* LaCoSi3 (space group Cmmm): DFT-r2SCAN nearest neighbours (Co–Si) 2.29 Å, nearest neighbours (La–Si) 3.07 Å
* BaSr2RhIn (space group P4/mmm): DFT-r2SCAN nearest neighbours (Rh–In) 2.71 Å, nearest neighbours (Sr–Rh) 2.87 Å, nearest neighbours (Ba–Sr) 3.95 Å
* Sr3Rh7P2 (space group R-3m): DFT-r2SCAN nearest neighbours (Rh–P) 2.28 Å, nearest neighbours (Rh–Rh) 2.73 Å, nearest neighbours (Sr–Rh) 3.26 Å
* CsNaTcBr6 (space group P-31c): r2SCAN+rVV10 nearest neighbours (Tc–Br) 2.52 Å, nearest neighbours (Na–Br) 2.89 Å, nearest neighbours (Cs–Br) 3.55 Å
* C28H36S2 (space group P-1): r2SCAN+rVV10 nearest neighbours (C–H) 1.08 Å, nearest neighbours (C–C) 1.36 Å, nearest neighbours (C–S) 1.73 Å
* FeInTeO6 (space group P4_2nm): r2SCAN+U nearest neighbours (Te–O) 1.93 Å, nearest neighbours (Fe–O) 2.03 Å, nearest neighbours (In–O) 2.12 Å
* Sc4Co3Ga (space group P4/mmm): DFT-r2SCAN nearest neighbours (Sc–Co) 2.74 Å, nearest neighbours (Sc–Ga) 2.84 Å
* Mg8In2Sn (space group C2/m): DFT-r2SCAN nearest neighbours (Mg–In) 3.07 Å, nearest neighbours (Mg–Sn) 3.16 Å
* hydrated lime (space group C2/c): DFT-r2SCAN nearest neighbours (O–H) 0.96 Å, nearest neighbours (Ca–O) 2.35 Å
* KTl2CrF6 (space group Fm-3m): r2SCAN+U nearest neighbours (Cr–F) 1.91 Å, nearest neighbours (K–F) 2.49 Å, nearest neighbours (Tl–F) 3.13 Å
* Pt3Ge2 (space group Pnma): DFT-r2SCAN nearest neighbours (Pt–Ge) 2.55 Å
* KBa2Al2F11 (space group I4/mmm): DFT-r2SCAN nearest neighbours (Al–F) 1.77 Å, nearest neighbours (Ba–F) 2.76 Å, nearest neighbours (K–F) 2.96 Å
* Na3Cr3TaSe8 (space group R-3m): DFT-r2SCAN nearest neighbours (Cr–Se) 2.57 Å, nearest neighbours (Ta–Se) 2.61 Å, nearest neighbours (Na–Se) 2.97 Å
* CaSc3Pd4 (space group P4/mmm): DFT-r2SCAN nearest neighbours (Sc–Pd) 2.76 Å, nearest neighbours (Ca–Pd) 3.15 Å
* ScVAs (space group Pnma): DFT-r2SCAN nearest neighbours (V–As) 2.55 Å, nearest neighbours (Sc–As) 2.74 Å
* HoPdSn (space group Pnma): DFT-r2SCAN nearest neighbours (Pd–Sn) 2.67 Å, nearest neighbours (Ho–Pd) 3.08 Å
* Zr2PtCu (space group P2_1/m): DFT-r2SCAN nearest neighbours (Pt–Cu) 2.72 Å, nearest neighbours (Zr–Cu) 2.77 Å, nearest neighbours (Zr–Pt) 2.77 Å
* Li3InU3Se8 (space group R-3m): DFT-r2SCAN nearest neighbours (In–Se) 2.81 Å, nearest neighbours (Li–Se) 2.85 Å, nearest neighbours (U–Se) 2.90 Å
* NaCuNpBr6 (space group P-31c): r2SCAN+U+rVV10 nearest neighbours (Cu–Br) 2.68 Å, nearest neighbours (Np–Br) 2.77 Å, nearest neighbours (Na–Br) 2.92 Å
* K2LiRhH6 (space group P-3m1): DFT-r2SCAN nearest neighbours (Rh–H) 1.67 Å, nearest neighbours (Li–H) 2.00 Å, nearest neighbours (K–H) 2.82 Å
* CuTiSn2S5 (space group Cmc2_1): r2SCAN+rVV10 nearest neighbours (Cu–S) 2.27 Å, nearest neighbours (Ti–S) 2.39 Å, nearest neighbours (Sn–S) 2.56 Å
* Th7Co3 (space group P6_3mc): DFT-r2SCAN nearest neighbours (Th–Co) 2.75 Å
* Na2CrBr4 (space group C2/m): r2SCAN+U+rVV10 nearest neighbours (Cr–Br) 2.57 Å, nearest neighbours (Na–Br) 2.88 Å
* K3ZrIr2O9 (space group P6_3/mmc): DFT-r2SCAN nearest neighbours (Ir–O) 1.91 Å, nearest neighbours (Zr–O) 2.08 Å, nearest neighbours (K–O) 2.84 Å
* ScAu2Zn3 (space group P6/mmm): DFT-r2SCAN nearest neighbours (Zn–Zn) 2.56 Å, nearest neighbours (Au–Zn) 2.67 Å, nearest neighbours (Sc–Au) 2.96 Å
* Ba8Ga2Sn (space group C2/m): DFT-r2SCAN nearest neighbours (Ba–Ga) 3.34 Å, nearest neighbours (Ba–Sn) 3.64 Å
* V6Mo5As (space group Immm): DFT-r2SCAN nearest neighbours (V–Mo) 2.61 Å, nearest neighbours (V–As) 2.67 Å
* Sr2GeSe2S2 (space group P2_1/m): r2SCAN+rVV10 nearest neighbours (Ge–S) 2.21 Å, nearest neighbours (Ge–Se) 2.33 Å, nearest neighbours (Sr–S) 3.04 Å
* Tm5Tl3 (space group P6_3/mcm): DFT-r2SCAN nearest neighbours (Tm–Tl) 3.09 Å
* RhSbSe (space group P2_13): DFT-r2SCAN nearest neighbours (Rh–Se) 2.57 Å, nearest neighbours (Rh–Sb) 2.61 Å
* LiTlSrCl4 (space group P2_1/m): r2SCAN+rVV10 nearest neighbours (Li–Cl) 2.28 Å, nearest neighbours (Sr–Cl) 2.90 Å, nearest neighbours (Tl–Cl) 3.12 Å
* silver tetracyanoborate (space group P-43m): DFT-r2SCAN nearest neighbours (C–N) 1.15 Å, nearest neighbours (B–C) 1.58 Å, nearest neighbours (Ag–N) 2.24 Å